Computed values

According to r²SCAN+D3(BJ), Ba2HgO2Cl2 (C2/m, #12) (with the lattice vectors of Sr2HgO2Cl2) has a relative permittivity ε_r (electronic contribution, averaged over directions) of 3.642 and a mean long-wavelength refractive index of 1.909.